RPBE//rev-vdW-DF2 gives the reaction Ru(cod)(CO)3* → Ru(cod)(CO)2* + CO* on Ru(0001) (cod: 1,5-cyclooctadiene) (remark: the saddle is mainly another motion than the bond's breaking; the top lies below the separated reactants or products) a TS energy vs. gas-phase reactant of -1.45 eV. rev-vdW-DF2 gives the surface reaction Al(CH$_3$)$_2$Br_ads → Al(CH$_3$)$_2$_ads + Br_ads on single-crystal Mo(110) (remark: this method missed its lab check; an earlier saddle may be higher; a reactant or product has no intact minimum) a TS energy vs. gas-phase reactant of -2.43 eV. rev-vdW-DF2 predicts that the reaction SiH3OC(CF3)(CHC(CF3)(O))* → hfac* + SiH3* on Rh(111) (hfac: hexafluoroacetylacetonate) (remark: this method missed its lab check; it probably has a faster way to split; only an estimate, as no saddle converged; a reactant or product has no intact minimum) has a TS energy vs. gas-phase reactant of -0.32 eV.